First-principles data

1. AlGeSe3 in R-3, carriers: electrons: PBEsol, with the gap widened to HSE06's electronic permittivity with the gap widened to HSE06's 8.2, static permittivity with the gap widened to HSE06's 12.4
2. ordered W0.5Mo0.5SeS in P-6m2, carriers: holes: PBEsol, with the gap widened to HSE06's electronic permittivity with the gap widened to HSE06's 12.6, static permittivity with the gap widened to HSE06's 12.9